Al₃Sc [Pm3̄m, #221], Br bound to the Sc vacancy, Br next to 12 Al
functional: RPBE on rescaled r²SCAN geometries
remark: not checked against measurements
Eb of interstitial Br to the vacancy (no ZPE, Eb > 0 for attraction): 2.39 eV
vacancy trap binding energy for the bromine interstitial (attraction positive, r2SCAN ZPVE included): 2.39 eV

MoN [Pnma, #62], Br bound to the N vacancy, Br next to 6 Mo and 8 N
functional: PBEsol on rescaled r²SCAN geometries
remark: not checked against measurements; the small cell strains the interstitial, raising its energy
Eb of interstitial Br to the vacancy (no ZPE, Eb > 0 for attraction): 4.03 eV
vacancy trap binding energy for the bromine interstitial (attraction positive, r2SCAN ZPVE included): 4.03 eV

RhSi [Pnma, #62], Br bound to the Si vacancy, Br next to 6 Rh and 4 Si
functional: DFT (r2SCAN)
remark: not checked against measurements; the lowest interstitial has a host atom off its site, which may take a high barrier to reach; the small cell strains the interstitial, raising its energy
Eb of interstitial Br to the vacancy (no ZPE, Eb > 0 for attraction): 5.26 eV
interstitial Br–vacancy binding energy including zero-point energy (positive = attractive): 5.26 eV

Ti₂N [P4₂/mnm, #136], Br bound to the N vacancy, Br next to 6 Ti
functional: RPBE on rescaled r²SCAN geometries
remark: not checked against measurements
Eb of interstitial Br to the vacancy (no ZPE, Eb > 0 for attraction): 1.81 eV
vacancy trap binding energy for the bromine interstitial (attraction positive, r2SCAN ZPVE included): 1.81 eV